a (110)-oriented TiAu3Zn2 surface in P4/mmm (10.8-Å-thick slab) was studied in DFT-HSE06, where its density of states within about 0.2 eV of the Fermi level equals 0.340 states/eV per atom and its largest spin moment on one atom equals 1.459 μB.

In_{Si} in Hf4SiN2 in Cmcm (on 1 of 4 sublattice sites) was studied in DFT-r2SCAN, where its lattice constant a equals 3.375 Å, its lattice constant b equals 10.94 Å, its lattice constant c equals 11.35 Å, its mean distance from the doped site to its 6 nearest neighbours equals 2.773 Å and its change in volume per atom equals 2.022 %.

Within WC, a (110)-oriented MnRhTe surface in F-43m (8.6-Å-thick slab) is found to have a work function of 4.2 eV.

Se_{S} in Mo4GaTe4S4 in I-4m2 (on 1 of 8 sublattice sites) was studied in DFT-r2SCAN (remark: doubtful: it includes the strain energy of another functional's geometry), where its substitution energy equals 0.3 eV.

Within DFT-PBEsol, MgCuSTe in Cc is found to have a formation energy of -0.5 eV/atom.

Ir_{Ru} in Ba3SrRu2O9 in P-3m1 (on 1 of 6 sublattice sites) was studied in DFT-PBEsol (remark: doubtful), where its density of states within about 0.4 eV of the Fermi level equals 0.352 states/eV per atom, its spin polarisation near the Fermi level equals 14.63 %, its net spin moment of the cell equals 6.733 μB and its largest spin moment on one atom equals 1.434 μB.

SrMg6Zn4 in P-6m2 was studied in N12, where its density of states within about 0.4 eV of the Fermi level equals 0.381 states/eV per atom.

Within DFT-r2SCAN, MnNiV2O7 in C2 (remark: not the ground state) is found to have a formation energy of -2.2 eV/atom.

Within MS-B86bl, a (100)-oriented YCo2Si2 surface in I4/mmm (7.7-Å-thick slab) is found to have a density of states within about 0.2 eV of the Fermi level of 0.758 states/eV per atom.

TiAg8 in I4/mmm was studied in EAM (force field), where its shear modulus (Hill average) equals 30.09 GPa, its Young's modulus (Hill average) equals 81.60 GPa, its elastic constant C11 equals 147.6 GPa, its elastic constant C12 equals 51.93 GPa, its elastic constant C13 equals 84.34 GPa and its elastic constant C33 equals 114.4 GPa.

Hf_{Mg} in wurtzite magnesium telluride in P63mc (on 1 of 18 sublattice sites) was studied in DFT-PBEsol (remark: doubtful: the moment doesn't fit the electron count, so bands are partly filled on this k-mesh), where its net spin moment of the cell equals 1.793 μB and its largest spin moment on one atom equals 0.898 μB.

La5Cu2Bi in I4/mcm was studied in DFT-r2SCAN, where its lattice constant a equals 8.418 Å and its lattice constant c equals 13.55 Å.